| crystal | space group | method | calculated electronic band gap [eV] |
|---|---|---|---|
| Li2HfCl6 | R-3 | rev-vdW-DF2 | 4.04 |